Simulation summary

Br-doped 2H-MoS₂ (P63/mmc) with 2.08% of S sites substituted (7.7×10²⁰ cm⁻³), bulk, neutral dopants in a periodic supercell, pristine r2SCAN+rVV10 lattice constants, 3m site symmetry, SOC neglected; r2SCAN on r2SCAN+rVV10 geometries (remark: not checked against measurements; another form is close in energy, and other methods may prefer it; its carriers are neither clearly free nor bound); energy of the conduction valley at K relative to the band edge in the undoped host: 0.064 eV; shift on doping of the K conduction valley relative to the conduction band minimum: 0.093 eV